Simulation summary

[r²SCAN+U+rVV10] SrCo4(TeO3)4Cl2 (C2/c, no. 15): calculated bandgap = 3.3 eV